| Crystal | Space group | Theory | Remark | Volume per atom [A^3/atom] |
|---|---|---|---|---|
| orthorhombic VRuCuAu | No. 47 | r2SCAN | doubtful | 14.0 |